amorphous In-Ga-Zn oxide (In:Ga:Zn = 5:1:3), O atom (bonded to 2 In and 2 Zn; 3.25 Å from the defect) at an O vacancy holding one H (charge +1; as H on metal; the missing O was bonded to 1 In, 1 Ga and 1 Zn; nearest metals Ga at 1.7 Å, Zn at 1.8 Å, In at 2.3 Å, Zn at 3.4 Å and In at 3.5 Å); r²SCAN (remark: not checked against measurements; a learned potential made the glass; without the cell's charged background, about 0.2 eV higher per unit of positive charge; with the core hole its sign may differ); initial-state O 1s core-level binding energy shift relative to the O average in the defect-free film: 0.41 eV; defect-induced initial-state shift in the O 1s binding energy of the same atom: 0.13 eV
a-Ga-Zn-O (cation ratio Ga:Zn = 1:2), O atom (bonded to 2 Ga and 2 Zn; 3.93 Å from the defect) at interstitial H (charge -1; as H on metal; nearest metals Zn at 1.7 Å, Zn at 1.7 Å, Zn at 2.6 Å, Ga at 2.7 Å and Zn at 2.7 Å); r²SCAN (remark: not checked against measurements; a learned potential made the glass; usually not the lowest form at this charge; without the cell's charged background, about 0.2 eV higher per unit of positive charge; with the core hole its sign may differ); initial-state O 1s core-level binding energy shift relative to the O average in the defect-free film: -0.08 eV; defect-induced initial-state shift in the O 1s binding energy of the same atom: 0.01 eV
a-In-Zn-O (cation ratio In:Zn = 1:2), O atom (bonded to 1 In and 3 Zn; 3.55 Å from the defect) at an O vacancy holding one H (charge -1; as H on metal; the missing O was bonded to 4 Zn; nearest metals Zn at 1.8 Å, Zn at 1.8 Å, Zn at 2.0 Å, Zn at 2.1 Å and Zn at 2.9 Å); r²SCAN (remark: not checked against measurements; a learned potential made the glass; it may ionize in a larger cell; metals trap two of the electrons, and in HSE06 such forms are almost never as stable as charge +1; without the cell's charged background, about 0.2 eV higher per unit of positive charge; with the core hole its sign may differ); initial-state O 1s core-level binding energy shift relative to the O average in the defect-free film: 0.14 eV; defect-induced initial-state shift in the O 1s binding energy of the same atom: -0.07 eV
amorphous oxide with a metal composition of In:Ga:Zn = 2:1:1, O atom (bonded to 3 In and 1 Zn; 3.47 Å from the defect) at an O vacancy (charge +2; the missing O was bonded to 3 In and 1 Zn; nearest metals In at 2.2 Å, In at 2.4 Å, In at 2.4 Å, Zn at 2.9 Å and Ga at 3.5 Å); r²SCAN (remark: not checked against measurements; a learned potential made the glass; includes a lasting rearrangement of the glass; without the cell's charged background, about 0.2 eV higher per unit of positive charge; with the core hole its sign may differ); initial-state O 1s core-level binding energy shift relative to the O average in the defect-free film: 0.26 eV; defect-induced initial-state shift in the O 1s binding energy of the same atom: 0.23 eV
a-Ga-Zn-O (cation ratio Ga:Zn = 5:1), O atom (bonded to 2 Ga and 1 Zn; to 3 Ga and 1 Zn without the defect; 2.88 Å from the defect) at an O vacancy holding one H (charge -1; as H on metal; the missing O was bonded to 3 Ga; nearest metals Ga at 1.6 Å, Ga at 2.1 Å, Ga at 2.2 Å, Zn at 3.2 Å and Ga at 3.6 Å); r²SCAN (remark: not checked against measurements; a learned potential made the glass; metals trap two of the electrons; without the cell's charged background, about 0.2 eV higher per unit of positive charge; with the core hole its sign may differ); initial-state O 1s core-level binding energy shift relative to the O average in the defect-free film: -0.52 eV; defect-induced initial-state shift in the O 1s binding energy of the same atom: -0.36 eV
amorphous oxide with a metal composition of In:Ga:Zn = 2:3:1, O atom (bonded to 2 In and 1 Zn; to 2 In, 1 Ga and 1 Zn without the defect; 2.61 Å from the defect) at an O vacancy with one H 3.4 Å away (charge -1; as H on metal; the missing O was bonded to 2 In, 1 Ga and 1 Zn; the metals nearest to the vacant site are In at 1.5 Å, In at 1.8 Å, In at 2.6 Å, In at 2.8 Å and Ga at 3.4 Å); r²SCAN (remark: not checked against measurements; a learned potential made the glass; metals trap two of the electrons, and in HSE06 such forms are almost never as stable as charge +1; without the cell's charged background, about 0.2 eV higher per unit of positive charge; with the core hole its sign may differ); initial-state O 1s core-level binding energy shift relative to the O average in the defect-free film: -0.55 eV; defect-induced initial-state shift in the O 1s binding energy of the same atom: -0.49 eV
amorphous In-Ga oxide (In:Ga = 1:2), O atom (bonded to 1 In and 2 Ga; 2.70 Å from the defect) at interstitial H (charge -1; as H on metal; nearest metals In at 1.8 Å, Ga at 2.3 Å, Ga at 2.5 Å, In at 3.0 Å and In at 3.1 Å); r²SCAN (remark: not checked against measurements; a learned potential made the glass; usually not the lowest form at this charge; without the cell's charged background, about 0.2 eV higher per unit of positive charge; with the core hole its sign may differ); initial-state O 1s core-level binding energy shift relative to the O average in the defect-free film: -0.43 eV; defect-induced initial-state shift in the O 1s binding energy of the same atom: -0.07 eV
amorphous oxide with a metal composition of In:Ga:Zn = 3:2:1, O atom (bonded to 4 In; 2.48 Å from the defect) at an O vacancy (charge +2; the missing O was bonded to 4 In; nearest metals In at 2.2 Å, In at 2.4 Å, In at 2.5 Å, In at 2.5 Å and In at 3.0 Å); r²SCAN (remark: not checked against measurements; a learned potential made the glass; without the cell's charged background, about 0.2 eV higher per unit of positive charge; with the core hole its sign may differ); initial-state O 1s core-level binding energy shift relative to the O average in the defect-free film: 0.86 eV; defect-induced initial-state shift in the O 1s binding energy of the same atom: 0.58 eV
a-Ga-Zn-O (cation ratio Ga:Zn = 1:5), O atom (bonded to 1 Ga and 3 Zn; 3.36 Å from the defect) (the higher in shift of 2 such) at an O vacancy (charge +2; the missing O was bonded to 2 Ga and 1 Zn; nearest metals Ga at 1.9 Å, Zn at 2.2 Å, Zn at 3.3 Å, Zn at 3.5 Å and Zn at 3.5 Å); r²SCAN (remark: not checked against measurements; a learned potential made the glass; includes a lasting rearrangement of the glass; without the cell's charged background, about 0.2 eV higher per unit of positive charge; with the core hole its sign may differ); initial-state O 1s core-level binding energy shift relative to the O average in the defect-free film: 0.77 eV; defect-induced initial-state shift in the O 1s binding energy of the same atom: -0.03 eV
amorphous-phase In2O3, O atom (bonded to 4 In; 3.52 Å from the defect) at interstitial H (charge -1; as a hydroxyl; nearest metals In at 2.5 Å, In at 2.6 Å, In at 2.8 Å, In at 2.9 Å and In at 3.0 Å); r²SCAN (remark: not checked against measurements; a learned potential made the glass; it may ionize in a larger cell; metals trap two of the electrons, and in HSE06 such forms are almost never as stable as charge +1; includes a lasting rearrangement of the glass; without the cell's charged background, about 0.2 eV higher per unit of positive charge; with the core hole its sign may differ); initial-state O 1s core-level binding energy shift relative to the O average in the defect-free film: 0.46 eV; defect-induced initial-state shift in the O 1s binding energy of the same atom: -0.12 eV
a-In-Zn-O (cation ratio In:Zn = 5:1), O atom (neighbours In at 2.08 Å (which has 4 O), In at 2.10 Å (5 O), In at 2.17 Å (6 O); 2.49 Å from the defect) at interstitial H (charge -1; as H on metal; nearest metals In at 1.8 Å, In at 1.9 Å, In at 2.1 Å, Zn at 3.1 Å and In at 3.4 Å); r²SCAN (remark: not checked against measurements; a learned potential made the glass; the structure isn't a minimum in HSE06; usually not the lowest form at this charge; without the cell's charged background, about 0.2 eV higher per unit of positive charge; with the core hole its sign may differ); initial-state O 1s core-level binding energy shift relative to the O average in the defect-free film: -0.67 eV; defect-induced initial-state shift in the O 1s binding energy of the same atom: -0.96 eV
amorphous Ga2O3, O atom (bonded to 3 Ga; 2.68 Å from the defect) at an O vacancy (charge +2; the missing O was bonded to 3 Ga; nearest metals Ga at 2.1 Å, Ga at 2.2 Å, Ga at 3.0 Å, Ga at 3.1 Å and Ga at 3.3 Å); r²SCAN (remark: not checked against measurements; a learned potential made the glass; without the cell's charged background, about 0.2 eV higher per unit of positive charge; with the core hole its sign may differ); initial-state O 1s core-level binding energy shift relative to the O average in the defect-free film: 0.85 eV; defect-induced initial-state shift in the O 1s binding energy of the same atom: 0.61 eV
a-Ga-Zn-O (cation ratio Ga:Zn = 2:1), O atom (bonded to 2 Ga and 1 Zn; 3.61 Å from the defect) at an O vacancy with one H 2.3 Å away (charge -1; as H on metal; the missing O was bonded to 2 Ga and 1 Zn; the metals nearest to the vacant site are Zn at 1.2 Å, Ga at 1.7 Å, Ga at 2.5 Å, Ga at 3.0 Å and Ga at 3.1 Å); r²SCAN (remark: not checked against measurements; a learned potential made the glass; metals trap two of the electrons; without the cell's charged background, about 0.2 eV higher per unit of positive charge; with the core hole its sign may differ); initial-state O 1s core-level binding energy shift relative to the O average in the defect-free film: -0.33 eV; defect-induced initial-state shift in the O 1s binding energy of the same atom: -0.13 eV
amorphous In-Ga-Zn oxide (In:Ga:Zn = 10:1:1), O atom (bonded to 3 In and 1 Zn; 3.84 Å from the defect) at interstitial H (charge -1; as a hydroxyl; nearest metals In at 2.4 Å, In at 2.7 Å, In at 2.8 Å, Ga at 2.9 Å and In at 3.4 Å); r²SCAN (remark: not checked against measurements; a learned potential made the glass; the structure isn't a minimum in HSE06; it may ionize in a larger cell; metals trap two of the electrons, and in HSE06 such forms are almost never as stable as charge +1; includes a lasting rearrangement of the glass; without the cell's charged background, about 0.2 eV higher per unit of positive charge; with the core hole its sign may differ); initial-state O 1s core-level binding energy shift relative to the O average in the defect-free film: 0.41 eV; defect-induced initial-state shift in the O 1s binding energy of the same atom: 0.20 eV
melt-quenched amorphous InGaZnO4 (quench rate 3 K/ps), O atom (bonded to 1 In, 1 Ga and 2 Zn; 2.54 Å from the defect) at an O vacancy (charge +2; the missing O was bonded to 2 Ga and 2 Zn; nearest metals Ga at 2.1 Å, Zn at 2.2 Å, Zn at 2.3 Å, Ga at 2.4 Å and In at 3.4 Å); r²SCAN (remark: not checked against measurements; a learned potential made the glass; without the cell's charged background, about 0.2 eV higher per unit of positive charge; with the core hole its sign may differ); initial-state O 1s core-level binding energy shift relative to the O average in the defect-free film: 0.74 eV; defect-induced initial-state shift in the O 1s binding energy of the same atom: 0.65 eV
amorphous In-Ga-Zn oxide (In:Ga:Zn = 1:1:2), O atom (bonded to 1 Ga and 2 Zn; 3.71 Å from the defect) at an O vacancy with one H 4.3 Å away (charge -1; as H on metal; the missing O was bonded to 2 In and 2 Zn; the metals nearest to the vacant site are In at 1.7 Å, Zn at 1.9 Å, Zn at 2.0 Å, Zn at 2.6 Å and Zn at 3.3 Å); r²SCAN (remark: not checked against measurements; a learned potential made the glass; it may ionize in a larger cell; metals trap two of the electrons, and in HSE06 such forms are almost never as stable as charge +1; includes a lasting rearrangement of the glass; without the cell's charged background, about 0.2 eV higher per unit of positive charge; with the core hole its sign may differ); initial-state O 1s core-level binding energy shift relative to the O average in the defect-free film: -0.61 eV; defect-induced initial-state shift in the O 1s binding energy of the same atom: 0.05 eV
amorphous In-Ga-Zn oxide (In:Ga:Zn = 3:1:1), O atom (neighbours In at 2.20 Å (which has 6 O), In at 2.22 Å (6 O), In at 2.23 Å (5 O), In at 2.28 Å (5 O); 2.51 Å from the defect) at interstitial H (charge -1; as H on metal; nearest metals In at 1.9 Å, In at 1.9 Å, Ga at 3.2 Å, Ga at 3.3 Å and Ga at 3.3 Å); r²SCAN (remark: not checked against measurements; a learned potential made the glass; usually not the lowest form at this charge; without the cell's charged background, about 0.2 eV higher per unit of positive charge; with the core hole its sign may differ); initial-state O 1s core-level binding energy shift relative to the O average in the defect-free film: -0.19 eV; defect-induced initial-state shift in the O 1s binding energy of the same atom: -0.59 eV
a-In-Ga-O (cation ratio In:Ga = 2:1), O atom (bonded to 2 In and 1 Ga; 3.88 Å from the defect) at interstitial H (charge +1; as a hydroxyl; nearest metals In at 2.5 Å, In at 2.5 Å, In at 2.6 Å, In at 2.9 Å and Ga at 3.0 Å); r²SCAN (remark: not checked against measurements; a learned potential made the glass; without the cell's charged background, about 0.2 eV higher per unit of positive charge; with the core hole its sign may differ); initial-state O 1s core-level binding energy shift relative to the O average in the defect-free film: -0.22 eV; defect-induced initial-state shift in the O 1s binding energy of the same atom: 0.09 eV
amorphous oxide with a metal composition of In:Ga:Zn = 4:2:3, O atom (bonded to 1 In and 2 Ga; 3.34 Å from the defect) at an O vacancy holding one H (charge -1; as H on metal; the missing O was bonded to 2 In and 2 Zn; nearest metals In at 1.7 Å, In at 2.1 Å, Zn at 2.3 Å, Zn at 2.3 Å and In at 3.2 Å); r²SCAN (remark: not checked against measurements; a learned potential made the glass; metals trap two of the electrons, and in HSE06 such forms are almost never as stable as charge +1; without the cell's charged background, about 0.2 eV higher per unit of positive charge; with the core hole its sign may differ); initial-state O 1s core-level binding energy shift relative to the O average in the defect-free film: 0.25 eV; defect-induced initial-state shift in the O 1s binding energy of the same atom: 0.03 eV
amorphous oxide with a metal composition of In:Ga:Zn = 1:1:4, O atom (neighbours Ga at 1.92 Å (which has 4 O), Zn at 1.96 Å (4 O), Zn at 2.03 Å (3 O), Zn at 2.15 Å (5 O); 2.89 Å from the defect) at an O vacancy (charge 0; the missing O was bonded to 1 Ga and 2 Zn; nearest metals Ga at 1.5 Å, Zn at 1.7 Å, Zn at 2.2 Å, Zn at 3.1 Å and Zn at 3.2 Å); r²SCAN (remark: not checked against measurements; a learned potential made the glass; with the core hole its sign may differ); initial-state O 1s core-level binding energy shift relative to the O average in the defect-free film: 0.39 eV; defect-induced initial-state shift in the O 1s binding energy of the same atom: 0.26 eV
amorphous oxide with a metal composition of In:Ga:Zn = 1:4:1, O atom (bonded to 3 Ga; 2.93 Å from the defect) at an O vacancy (charge +2; the missing O was bonded to 3 Ga; nearest metals Ga at 2.4 Å, Ga at 2.8 Å, Ga at 2.9 Å, Ga at 3.2 Å and Ga at 3.3 Å); r²SCAN (remark: not checked against measurements; a learned potential made the glass; includes a lasting rearrangement of the glass; without the cell's charged background, about 0.2 eV higher per unit of positive charge; with the core hole its sign may differ); initial-state O 1s core-level binding energy shift relative to the O average in the defect-free film: 0.38 eV; defect-induced initial-state shift in the O 1s binding energy of the same atom: -0.27 eV
a-In-Zn-O (cation ratio In:Zn = 1:5), O atom (bonded to 2 In and 2 Zn; 3.26 Å from the defect) at interstitial H (charge -1; as a hydroxyl; nearest metals Zn at 2.4 Å, Zn at 2.6 Å, Zn at 2.7 Å, Zn at 2.9 Å and Zn at 3.0 Å); r²SCAN (remark: not checked against measurements; a learned potential made the glass; it may ionize in a larger cell; metals trap two of the electrons, and in HSE06 such forms are almost never as stable as charge +1; without the cell's charged background, about 0.2 eV higher per unit of positive charge; with the core hole its sign may differ); initial-state O 1s core-level binding energy shift relative to the O average in the defect-free film: 0.06 eV; defect-induced initial-state shift in the O 1s binding energy of the same atom: -0.06 eV
amorphous oxide with a metal composition of In:Ga:Zn = 3:1:2, O atom (bonded to 3 In and 1 Zn; 3.79 Å from the defect) at interstitial H (charge -1; as a hydroxyl; nearest metals Ga at 2.3 Å, In at 2.6 Å, In at 2.8 Å, In at 2.8 Å and Ga at 3.0 Å); r²SCAN (remark: not checked against measurements; a learned potential made the glass; it may ionize in a larger cell; metals trap two of the electrons, and in HSE06 such forms are almost never as stable as charge +1; without the cell's charged background, about 0.2 eV higher per unit of positive charge; with the core hole its sign may differ); initial-state O 1s core-level binding energy shift relative to the O average in the defect-free film: 0.03 eV; defect-induced initial-state shift in the O 1s binding energy of the same atom: -0.06 eV
a-In-Zn-O (cation ratio In:Zn = 2:1), O atom (bonded to 3 In; 3.57 Å from the defect) at an O vacancy holding two H (charge +2; as one H on metal and a hydroxyl; the missing O was bonded to 3 In and 1 Zn; nearest metals In at 2.1 Å, In at 2.1 Å, In at 2.6 Å, Zn at 2.9 Å and In at 3.2 Å); r²SCAN (remark: not checked against measurements; a learned potential made the glass; without the cell's charged background, about 0.2 eV higher per unit of positive charge; with the core hole its sign may differ); initial-state O 1s core-level binding energy shift relative to the O average in the defect-free film: -0.03 eV; defect-induced initial-state shift in the O 1s binding energy of the same atom: 0.03 eV
amorphous oxide with a metal composition of In:Ga:Zn = 5:1:6, O atom (bonded to 1 In and 3 Zn; 3.49 Å from the defect) (the lower in shift of 2 such) at an O vacancy with one H 3.7 Å away (charge -1; as H on metal; the missing O was bonded to 2 In and 2 Zn; the metals nearest to the vacant site are Zn at 1.8 Å, In at 2.0 Å, Zn at 2.3 Å, In at 2.7 Å and In at 3.4 Å); r²SCAN (remark: not checked against measurements; a learned potential made the glass; it may ionize in a larger cell; metals trap two of the electrons, and in HSE06 such forms are almost never as stable as charge +1; without the cell's charged background, about 0.2 eV higher per unit of positive charge; with the core hole its sign may differ); initial-state O 1s core-level binding energy shift relative to the O average in the defect-free film: -0.08 eV; defect-induced initial-state shift in the O 1s binding energy of the same atom: -0.24 eV
a-In-Ga-O (cation ratio In:Ga = 1:1), O atom (bonded to 3 In and 1 Ga; to 2 In and 2 Ga without the defect; 4.00 Å from the defect) at an O vacancy with one H 3.2 Å away (charge -1; as H on metal; the missing O was bonded to 1 In and 2 Ga; the metals nearest to the vacant site are In at 1.7 Å, Ga at 1.7 Å, Ga at 2.2 Å, Ga at 2.6 Å and Ga at 3.5 Å); r²SCAN (remark: not checked against measurements; a learned potential made the glass; metals trap two of the electrons, and in HSE06 such forms are almost never as stable as charge +1; includes a lasting rearrangement of the glass; without the cell's charged background, about 0.2 eV higher per unit of positive charge; with the core hole its sign may differ); initial-state O 1s core-level binding energy shift relative to the O average in the defect-free film: -0.30 eV; defect-induced initial-state shift in the O 1s binding energy of the same atom: -0.44 eV
amorphous oxide with a metal composition of In:Ga:Zn = 2:1:3, O atom (bonded to 2 In and 1 Ga; to 1 In, 1 Ga and 1 Zn without the defect; 1.61 Å from the defect) at interstitial H (charge -1; as a hydroxyl; nearest metals Zn at 2.5 Å, Ga at 2.7 Å, Zn at 2.7 Å, In at 2.9 Å and In at 2.9 Å); r²SCAN (remark: not checked against measurements; a learned potential made the glass; it may ionize in a larger cell; metals trap two of the electrons, and in HSE06 such forms are almost never as stable as charge +1; includes a lasting rearrangement of the glass; without the cell's charged background, about 0.2 eV higher per unit of positive charge; with the core hole its sign may differ); initial-state O 1s core-level binding energy shift relative to the O average in the defect-free film: -0.40 eV; defect-induced initial-state shift in the O 1s binding energy of the same atom: -0.45 eV
a-In-Zn-O (cation ratio In:Zn = 1:1), O atom (bonded to 2 In and 2 Zn; 3.15 Å from the defect) at an O vacancy (charge +2; the missing O was bonded to 2 In and 2 Zn; nearest metals In at 2.4 Å, In at 2.7 Å, Zn at 2.7 Å, Zn at 2.7 Å and Zn at 2.7 Å); r²SCAN (remark: not checked against measurements; a learned potential made the glass; without the cell's charged background, about 0.2 eV higher per unit of positive charge; with the core hole its sign may differ); initial-state O 1s core-level binding energy shift relative to the O average in the defect-free film: -0.10 eV; defect-induced initial-state shift in the O 1s binding energy of the same atom: -0.01 eV
a-In-Ga-O (cation ratio In:Ga = 1:5), O atom (bonded to 1 In and 2 Ga; to 2 In and 1 Ga without the defect; 3.59 Å from the defect) at interstitial H (charge -1; as a hydroxyl; nearest metals Ga at 2.5 Å, Ga at 2.6 Å, Ga at 2.8 Å, Ga at 3.0 Å and Ga at 3.2 Å); r²SCAN (remark: not checked against measurements; a learned potential made the glass; metals trap two of the electrons, and in HSE06 such forms are almost never as stable as charge +1; includes a lasting rearrangement of the glass; without the cell's charged background, about 0.2 eV higher per unit of positive charge; with the core hole its sign may differ); initial-state O 1s core-level binding energy shift relative to the O average in the defect-free film: -0.09 eV; defect-induced initial-state shift in the O 1s binding energy of the same atom: 0.21 eV